Computed values

1. intermetallic MoZn3 (space group P6_3/mmc, #194): optB86b-vdW (remark: doubtful: it includes the strain energy of another functional's geometry) E_form 0.0 eV/atom
2. intermetallic Mg4Rh5Zn (space group P4/mmm, #123): rev-vdW-DF2 (remark: doubtful: it includes the strain energy of another functional's geometry) E_form -0.3 eV/atom
3. AsIn3P2 (space group Pmm2, #25): r2SCAN+D4 (remark: doubtful: it includes the strain energy of another functional's geometry) E_form -0.4 eV/atom
4. barium aluminum indium oxide (Ba3AlInO6) (space group Cmcm, #63): DFT-r2SCAN E_form -2.8 eV/atom
5. zinc bismuth oxide (ZnBi2O6) (space group P-31m, #162): MACE-MPA-0 (machine-learned potential) E_form -1.0 eV/atom
6. Li3Lu3SSe5 (space group Cm, #8): r2SCAN+rVV10 E_form -2.0 eV/atom
7. AlGaMgS2SeTe (space group P1, #1): PET-OMat-S (machine-learned potential) E_form -0.9 eV/atom
8. scandium tin germanide (ScSnGe2) (space group Cmcm, #63): DFT (LDA) (remark: doubtful: it includes the strain energy of another functional's geometry) E_form -0.3 eV/atom